1. tetragonal Ru<sub>2</sub>HfSi in P4/mmm: DFT (LDA) (remark: doubtful: the cell and its end members may not have kept one structure) RuSi–RuHf mixing energy (Pm-3m endmembers as reference) -21.51 meV per atom